Calculated properties

orthorhombic NiAu₂Zn (Pmmm, no. 47) was studied in vdW-DF2, where its volume per atom equals 17.1 A^3/atom.